DFT results

1. β-Si3N4(10-10) with 4.5 NH2/nm² and 4.5 NH/nm², band of the wag of NH2 bonded to Si (mixed with the motion of the slab's own bonds; 6 modes per cell) at the reacting site before the step N-H* + HfCl4 → N-HfCl3* + HCl, lateral cell size 1.3 nm²: DFT (PBEsol) (remark: not checked against measurements; less sure, as it couples to atoms that were held; rough, from few k-points) IR band intensity per simulation cell (sum over both field directions parallel to the surface) 2400 km/mol
2. amorphous SiO2 with 4.1 OH per nm², band of the bend of OH bonded to Si (one mode per cell) at the reacting site before the step O-H* + (O)2HfCl2* → (O)3HfCl* + HCl (earlier: HfCl4 binds at O-H and loses Cl as HCl, then the grafted group loses Cl as HCl to another O-H), 1.5 nm² cell: DFT (PBEsol) (remark: not checked against measurements; one small patch, and a learned potential made the glass; rough, from few k-points) IR band intensity per simulation cell (sum over both field directions parallel to the surface) 160 km/mol
3. amorphous InGaZnO4 with 6.9 OH per nm², band of the O-H stretch of OH bonded to two Zn (one mode per cell) at the reacting site after the step O-H* + O-SiH2(NHtBu)* → (O)2SiH2* + tBuNH2 (earlier: SiH2(NHtBu)2 binds at O-H and loses NHtBu as tBuNH2), 1.2 nm² cell: DFT (PBEsol) (remark: not checked against measurements; one small patch, and a learned potential made the glass; the product may have lower forms) absolute IR intensity A per cell (E-field perpendicular to the surface) 20 km/mol
4. pristine Ru(0001) slab, band of the N-C stretch of CH3 bonded to N (one mode per cell) at the reacting site after the step NMe2* → NMe* + CH3* (earlier: NMe2 is adsorbed alone), lateral cell size 1.0 nm²: DFT (PBEsol) (remark: not checked against measurements; the product may have lower forms) absolute IR intensity A per cell (E-field perpendicular to the surface) 4.7 km/mol
5. otherwise H-covered Si(001)-2×1, band of the antisymmetric Ge-H stretch of GeH3 bonded to Ge (2 modes per cell) at the reacting site after the step GeH4(g) → GeH3* + H* (at the two atoms of one dimer (bare Ge and bare Ge)), 2.4 nm² cell: r2SCAN+rVV10 (remark: not checked against measurements; the product may have lower forms) absolute IR intensity A per cell (E-field perpendicular to the surface) 25 km/mol
6. hydroxylated α-Al2O3(0001) (15.3 bridging OH/nm²), band of the bend of OH bonded to two Al (the highest in wavenumber of 4 such; one mode per cell) at the reacting site after the step O-H* + Si(nPr)Cl3 → O-Si(nPr)Cl2* + HCl, lateral cell size 1.4 nm²: DFT (PBEsol) (remark: not checked against measurements; the product may have lower forms; rough, from few k-points) IR band intensity per simulation cell (sum over both field directions parallel to the surface) 440 km/mol
7. hydroxylated m-HfO2(-111) with 2.3 terminal and 2.3 bridging OH groups per nm², band of the O-H stretch of hydrogen-bonded OH bonded to two Hf (2 modes per cell) at the reacting site before the step O-H* + Si2Cl6 → O-Si(SiCl3)Cl2* + HCl (SiCl3 = trichlorosilyl), lateral cell size 1.3 nm²: DFT (PBEsol) (remark: not checked against measurements; rough, from few k-points) IR band intensity per simulation cell (sum over both field directions parallel to the surface) 5000 km/mol
8. bare Ir(111), band of the umbrella of CH3 bonded to Ir (one mode per cell) at the reacting site before the step Me* → CH2* + H* (earlier: Me is adsorbed alone), 1.0 nm² cell: rev-vdW-DF2 (remark: not checked against measurements) absolute IR intensity A per cell (E-field perpendicular to the surface) 0.0 km/mol